Task: estimate the r²SCAN+rVV10 result for Al–Gd co-doped polar o-phase ZrO2 (Pca2_1) with Al on 3.12% and Gd on 3.12% of cation sites, compensated by vacancies on 1.56% of O sites (stress-free, one quasi-random Zr30AlGdO63 cell, uniform polarization reversal through the tetragonal structure) (remark: 4f levels left out).
Answer: volume per cation site (TS) 34.11 Å3 and theoretical energy gap (at the transition state) 4.30 eV

Task: estimate the HSE06 on r²SCAN geometries result for a Ga atom (neighbours O at 1.84, 1.86 and 1.90 Å; H at 1.53 Å; nearest metal Zn at 2.99 Å; 1.53 Å from the defect) at an O vacancy holding two H (charge 0; as two H on metals; the missing O was bonded to 1 In, 1 Ga and 1 Zn; nearest metals Ga at 2.2 Å, Zn at 2.2 Å, In at 2.3 Å, Zn at 3.3 Å and Zn at 3.5 Å) in amorphous 1:3:6 indium-gallium-zinc oxide (remark: such values missed their lab check; a learned potential made the glass).
Answer: quadrupole interaction constant C_Q of the ⁷¹Ga nucleus -29.8 MHz and asymmetry ηQ of the quadrupole coupling tensor 0.39

Q: What does r²SCAN+rVV10 give for Mo(CO)6 adsorbed on a full inhibitor layer of butylphosphonic acid (bound by BuPO3H2 + OH* → PC4H10O3* + H2O; 3.4 per nm²), less one molecule per cell, on a-SiO2 (4.1 OH/nm²) (1.45 nm² cell) (remark: not checked against measurements; one patch of a glass that a learned potential made; the slab has a lower form)?
A: The energy of molecular adsorption, with negative values meaning bound is -0.86 eV.

Q: What does a collision-limit estimate on r²SCAN-D4//PBE0-D3(BJ) give for the gas-phase reaction GaMe2(iBu) → GaMe2 + iBu (remark: not checked against measurements)?
A: The log10 of the upper limit to the high-pressure-limit rate constant (s⁻¹) at 200 °C is -11.1, the log10 of the upper limit to the high-pressure-limit rate constant (s⁻¹) at 300 °C is -5.7 and the log10 of the upper limit to the high-pressure-limit rate constant (s⁻¹) at 400 °C is -2.0.

Q: What does HSE06 on r²SCAN geometries give for a Ga atom (neighbours O at 1.79, 1.85 and 1.87 Å; H at 1.65 Å; nearest metal Ga at 2.83 Å; 1.65 Å from the defect) at an O vacancy holding two H (charge +2; as one H on metal and a hydroxyl; the missing O was bonded to 1 In and 2 Ga; nearest metals In at 2.0 Å, Ga at 2.2 Å, Ga at 2.2 Å, Ga at 3.2 Å and In at 3.3 Å) in amorphous In-Ga-O with In:Ga = 1:1 (remark: such values missed their lab check; a learned potential made the glass; the structure isn't a minimum in HSE06; the sign means little, as η is near 1)?
A: The quadrupole interaction constant C_Q of the ⁷¹Ga nucleus is -25.5 MHz and the asymmetry ηQ of the quadrupole coupling tensor is 0.95.

Q: What does ωB97X-D3(BJ) give for the post-reaction complex of the ligand exchange GeCl4 + Zn(C2H5)2 → GeCl3CH2CH3 + Zn(C2H5)Cl in the gas phase (singlet)?
A: The entropy relative to the separated reactants at 298 K and 1 bar is -153.3 J/(mol K) and the total Hirshfeld charge of the reactant 1 fragment is -0.23 e.

Task: estimate the r²SCAN-D4/SMD//B3LYP-D4 with no outer waters result for the aqueous conversion of [Al(C6H5O7)(OH)(H2O)2]⁻ (octahedral, singlet, ligand bound by 1 alcohol OH and 2 carboxyl O, protonated at coordinated alcohol O) to [Al(C6H5O7)(OH)(H2O)]⁻ (trigonal bipyramidal, singlet, ligand bound by 1 alcohol O and 2 carboxyl O, protonated at carboxyl O) (balanced by liquid water; ligand, in any protonation state: citrate) (remark: not checked against measurements).
Answer: standard ΔG at 25 °C 9.8 kJ/mol

Q: What does HSE06 ΔSCF on r²SCAN+rVV10 geometries give for a surface Zr atom (bonded to 6 O, and to O of the adsorbate; 1.3 Å below the adsorbate-free surface's top heavy atom) beside intact adsorbed EtOH on clean m-ZrO2(-111) (coverage 0.75 per nm²) (remark: its lab check passed, but had no case like this; less sure for a transition metal in a compound)?
A: The Zr 3d5/2 binding energy shift relative to the substrate peak is 0.07 eV.

Task: estimate the r2SCAN meta-GGA result for Al substituting for Sc at the Σ5 (210)[001] symmetric tilt grain boundary in L1_2-Al3Sc (substituting on the most compressed Sc site, one antisite atom per 1.12 nm²) (remark: not checked against measurements; the antisite atom relaxes over 1 Å off that site).
Answer: E_seg vs. substitutional solute in bulk Al3Sc (E_seg < 0: segregation favored) -0.44 eV

Q: What does CCSD(T)//ωB97X-D3(BJ) give for CF3COOH → CF3 + HOCO (gas phase) (parent molecule: trifluoroacetic acid) (remark: not checked against measurements)?
A: The bond dissociation energy (BDE) at 0 K is 3.89 eV.

Task: estimate the r²SCAN+rVV10 result for monoclinic (P21/c) HfO2 with N on 3.12% of the anion sites and F on 3.12% of the anion sites (stress-free, Hf32O60N2F2 cell).
Answer: effective coordination number of Hf 6.7, average bond length lav of Hf 2.128 Å, effective coordination number of O 3.4, average bond length lav of O 2.128 Å, effective coordination number of N 3.9 and average bond length lav of N 2.120 Å

Q: What does ωB97X-D3(BJ) give for the entrance-channel complex of the gas-phase Al(CH3)3 + B(OH)(OSiH3)2 → Al(OB(OSiH3)2)(CH3)2 + CH4 reaction (singlet; second reactant: a molecular model of boron's hydroxyl; surface modeled: silica)?
A: The r(H–C) for the bond made in the reaction is 2.04 Å and the Mayer bond order (MBO) of the H–C bond created during the reaction is 0.10.